{"formula": "trigonal In₅AlAs₄Sb₂", "sg": "P3m1, #156", "xc": "HISS", "average volume per atom [Å3/atom]": 29}